DFT results

NaInI4 [P21/c], (010) surface, ending in 2 I (out of 3 I) over I, In, I (out of 3 I) and 2 Na | r²SCAN+rVV10 | directionally averaged tensile surface stress: 0.0 N/m
(201) O4Sr3Zn surface [Cmmm, no. 65], outermost layer O, subsurface Sr3ZnO2 | r2SCAN meta-GGA | O surface-atom displacement along the outward normal, referenced to the slab center: -0.33 Å
C7H10N2 [P21/c, no. 14], hydrogen vacancy defect (v_H), site 4e at 0.4 0.13 0.51 | r²SCAN+rVV10 with HSE06 band edges (remark: further charges may be stable) | no. of unpaired e⁻ (charge 0): 1 | no. of unpaired e⁻ (charge -1): 0.00
51R-SiC [R3m], (01-12) surface, ending in half a plane of Si2C2 over SiC (out of Si3C3), Si4C4 (out of Si5C5), Si3C2 (out of Si3C3) and Si2C2, from the bulk band edges | r2SCAN meta-GGA | ionization energy: 5.88 eV [measured: SiC (cubic, F-43m): ionisation energy 7 eV (photoemission threshold)]
AgBa [Pnma, no. 62], neutral silver vacancy defect (v_Ag), Ag-rich | r2SCAN meta-GGA | defect formation energy (no ionic relaxation): 0.79 eV | change in total magnetic moment: 0.0 Bohr magnetons
(100) PSe surface [P21/c, no. 14], outermost layer Se, subsurface PSe, from the bulk band edges | HSE06 hybrid DFT | electron affinity (EA): 3.05 eV
La0.5Sc0.5VO4 [I41/amd, no. 141], random solid solution | r2SCAN meta-GGA | ΔE_mix: 38.2 meV atom⁻¹ | regular-solution interaction parameter: 0.918 eV per shared site | density: 4.25 g/cm3 | deviation from Vegard's law, (V − V_Vegard)/V_Vegard: 0.7 %
As3PSi2Zn2 [C2, no. 5], zinc vacancy defect (v_Zn), in the growth that favours it most | r²SCAN with HSE06 band edges (remark: further charges may be stable) | midgap formation energy: 1.21 eV
tetragonal O3SrTi [I4/mcm, no. 140], strontium-on-titanium antisite defect (Sr_Ti) | HSE06 hybrid DFT (remark: By its imaginary polar vibration the perfect crystal would distort at 0 K, and these numbers are for the undistorted form) | (−2/+2) CTL above the VBM: 1.05 eV | (−2/+2) CTL below the CBM: 2.33 eV
Ag2InAlSe4 [I-4] | r²SCAN+rVV10 | formation energy per atom: -0.60 eV atom⁻¹
Ge2O6Ti [C2/c, no. 15], titanium self-interstitial (Ti_i) | r²SCAN with HSE06 band edges (remark: further charges may be stable) | no. of unpaired e⁻ (charge +4): 0.00 | no. of unpaired e⁻ (charge +3): 1 | no. of unpaired e⁻ (charge +2): 0.00
TiRuRhGa [F-43m], (100) surface, ending in TiGa over RuRh | r2SCAN meta-GGA | work function φ: 3.87 eV
hexagonal WSi2 [P6222], (10-10) surface, ending in half a plane of Si over W, from the bulk band edges | HSE06 hybrid DFT | ionization energy: 4.30 eV
alpha-quartz SiO2 [P3221], Al on Si's site next to Zr on Si's site | HSE06 hybrid DFT (remark: the host may rearrange around Al_Si–Zr_Si(+1)) | pairing energy (> 0 is attractive) for EF at the VBM: 0.15 eV
C40 Si2Ta [P6222, no. 180], isolated Cr solute atom | r2SCAN meta-GGA (remark: it replaces Ta) | solution energy E_sol at solute saturation: 0.74 eV | volume difference relative to the pure host: -5.8 Å³ per solute atom | magnetic moment of the solute atom: 1.5 Bohr magnetons
SnTe [Pnma, no. 62], indium incorporated on the tin sublattice (In_Sn), in the growth that favours it most | r²SCAN+rVV10 with HSE06 band edges | midgap formation energy: 0.39 eV
(110) B4Ir4La surface [P42/n, no. 86], outermost layer a half-occupied layer of La, subsurface B | r2SCAN meta-GGA | surface energy per unit area: 1.88 J m⁻²
Co3TeO8 [R-3m] | r²SCAN+U+rVV10 | dNN(Co–O): 1.87 Å | dNN(Te–O): 1.94 Å
LiSbYb [Pnma, no. 62], isolated Si solute atom | r2SCAN meta-GGA (remark: it replaces Sb) | solution energy E_sol at solute saturation: -0.22 eV | volume difference relative to the pure host: -8.8 Å³ per solute atom
thiospinel CoRh2S4 [Fd-3m], (311) surface, ending in 3 S over S, from the bulk band edges | r2SCAN meta-GGA | electron affinity (EA): 5.11 eV
(110) brownmillerite-type Ca2GaMnO5 surface [Ima2, no. 46], outermost layer CaO, subsurface 2 O | r2SCAN meta-GGA | work function φ: 4.56 eV
CdCsH5Rb2 [I4/mcm, no. 140], cadmium-on-rubidium antisite defect (Cd_Rb) | DD-RSH-CAM | (−1/+1) CTL above the VBM: 3.41 eV | (−1/+1) CTL below the CBM: 1.86 eV
monoclinic HfO2 [P21/c, no. 14], pair made of aluminum incorporated on the hafnium sublattice and tantalum incorporated on the hafnium sublattice (Al_Hf–Ta_Hf) | r2SCAN meta-GGA (remark: the host may rearrange around Al_Hf–Ta_Hf(+2)) | (+1/+2) CTL above the VBM: -0.31 eV
monoclinic Ga2O3, pair made of nitrogen incorporated on the oxygen sublattice and nitrogen incorporated on the oxygen sublattice (N_O–N_O) | HSE06 hybrid DFT | metastable (+1/+2) CTL above the VBM: 2.48 eV | metastable (+1/+2) CTL below the CBM: 1.71 eV | metastable (0/+1) CTL above the VBM: 1.27 eV | metastable (0/+1) CTL below the CBM: 2.91 eV | metastable (−2/−1) CTL above the VBM: 3.04 eV | metastable (−2/−1) CTL below the CBM: 1.14 eV
Rb4Th2(P2Se6)3 [P-1], Se vacancy, site 2i at 0.27 0.03 0.98 | HSE06 hybrid DFT (remark: From another starting structure this defect rearranged the whole cell, so a lower form exists, its energies are upper limits, and its levels may be wrong) | (0/+1) CTL above the VBM: 0.16 eV | (0/+1) CTL below the CBM: 2.17 eV
HfO4Sn [Cmmm, no. 65], neutral oxygen vacancy defect (v_O), site 4i at 0 0.31 0, O-rich | r2SCAN meta-GGA | defect formation energy (no ionic relaxation): 5.33 eV | change in total magnetic moment: 0.0 Bohr magnetons
(001) BiIn surface [P4/nmm, no. 129], outermost layer Bi, subsurface 2 In | r²SCAN+rVV10 | work function φ: 4.46 eV
CaV0.25Sn0.75O3 [Pnma, no. 62], random solid solution | r²SCAN+U | formation energy per atom: -2.66 eV atom⁻¹
Ca4NiO6 [R-3c, no. 167], fluorine incorporated on the oxygen sublattice (F_O), in equilibrium with the phases into which the crystal would decompose | r²SCAN with HSE06 band edges (remark: further charges may be stable) | midgap formation energy: 0.71 eV
Zr4NbC5 [I4/mmm], (101) surface, ending in half a plane of Zr over C, Zr, C, Zr, C and Zr and, on the other side, ending in half a plane of Zr over C and Nb | r2SCAN meta-GGA | averaged surface energy E_surf: 3.40 J m⁻² | mean surface stress (fxx + fyy)/2 (tension positive): 0.2 N/m
(010) Ba4In6O13 surface [Iba2, no. 45], outermost layer InO, subsurface O | r2SCAN meta-GGA | surface energy per unit area: 1.11 J m⁻²
(110) Ag2MgS4Sn surface [I-4, no. 82], outermost layer a half-occupied layer of AgMg, subsurface S, from the bulk band edges | HSE06 hybrid DFT | electron affinity (EA): 5.06 eV